First-principles data

MoSi4W in Cmmm, No. 65 | optB86b-vdW | volume per atom 13.6 Å³ per atom
GeO3Zn in Amm2, No. 38 | HSE06 hybrid DFT | volume per atom 14.4 Å³ per atom